DFT results

AlSb (space group F-43m), Fe on Al's site, neutral, 5 unpaired electrons
functional: r2SCAN
displacement of Fe from the lattice site: 0.00 Å